First-principles data

| Formula | Symmetry | System | Functional | Remark | Result |
|---|---|---|---|---|---|
| SrCuCrS3 | P2_1/m | spins up-down-up-down | DFT-HSE06 | - | largest local magnetic moment (spin contribution) 2.984 μ_B |
| Sr4In2C | I4_1/amd | - | MACE-MPA-0 (machine-learned potential) | - | GH 20.18 GPa; Hill-averaged Young's modulus 48.75 GPa; elastic stiffness constant C11 59.81 GPa; elastic stiffness constant C12 10.84 GPa; elastic stiffness constant C13 15.05 GPa; elastic stiffness constant C33 49.22 GPa |
| CaCuFeGe2 | I-4m2 | - | PET-OMat-S (machine-learned potential) | not the ground state | GH 41.50 GPa; Hill-averaged Young's modulus 106.6 GPa; elastic stiffness constant C11 133.7 GPa; elastic stiffness constant C12 42.67 GPa; elastic stiffness constant C13 64.11 GPa; elastic stiffness constant C33 133.0 GPa |
| Be2HgZn2Se5 | R3m | +1.5% uniaxial strain along [11-20], other dimensions held | DFT-r2SCAN | - | directionally averaged hole effective mass (harmonic mean) 0.475 m₀; elastic strain energy 1.454 meV atom⁻¹; uniaxial tensile stress (negative in compression) 1.498 GPa |
| CoPt4 | I4/mmm | spins ferromagnetic | RPA@PBEsol | doubtful: it includes the strain energy of another functional's geometry | formation enthalpy -0.09 eV/atom |
| AuAg2Se2 | C2/m | - | DFT-PBEsol | - | D(E) averaged from about 0.2 eV below to about 0.2 eV above EF 0.191 states/eV per atom |
| IrNi5 | P-62m | - | DFT (LDA) | - | net spin moment 0.56 Bohr magnetons per atom |
| Co2NiGa | P4/mmm | spins parallel | DFT-r2SCAN | - | volume 11.4 Å³/atom |